Calculated properties

## amorphous InGaZnO4 of low density (5.53 g/cm³), O atom (bonded to 1 In, 1 Ga and 1 Zn; 2.48 Å from the defect) at interstitial H (charge -1; as H on metal; nearest metals Ga at 1.7 Å, Ga at 2.0 Å, Zn at 2.9 Å, Ga at 2.9 Å and Ga at 3.4 Å)
r²SCAN results
remark: such values missed their lab check; a learned potential made the glass; usually not the lowest form at this charge; includes a lasting rearrangement of the glass
¹⁷O QCC (C_Q): 4.01 MHz
asymmetry parameter of the nuclear quadrupole interaction: 0.18